r²SCAN gives pyrite-type MgSe2 a maximum IR mode intensity of 390 km/mol per formula unit, a volume-normalized sum of all IR mode intensities of 11.94 km/mol per Å³, a ratio of strongest-line to total infrared intensity (I_max/I_tot) of 48 % and a highest Γ-point phonon frequency without LO–TO splitting of 273 cm^-1.
r2SCAN+rVV10 predicts that Ag3TaS4 [Pmn21] has a maximum IR mode intensity of 679 km/mol per formula unit, a volume-normalized sum of all IR mode intensities of 10.72 km/mol per Å³, a ratio of strongest-line to total infrared intensity (I_max/I_tot) of 35 % and a highest Γ-point phonon frequency without LO–TO splitting of 432 cm^-1.
r²SCAN gives tetragonal SrMgBiH [P4/nmm] a maximum IR mode intensity of 3186 km/mol per formula unit, a volume-normalized sum of all IR mode intensities of 70.44 km/mol per Å³, a ratio of strongest-line to total infrared intensity (I_max/I_tot) of 47 % and a highest Γ-point phonon frequency without LO–TO splitting of 786 cm^-1.